DFT results

Task: estimate the r²SCAN result for S segregated at the Σ7 (321)[-111] symmetric tilt grain boundary in fcc Cu (lowest-energy site, one solute atom per 0.96 nm²).
Answer: closest S-Cu separation at the solute atom 2.29 Å, q_Bader of the S solute -0.81 e and volume of the Voronoi polyhedron around the S solute 11.4 Å^3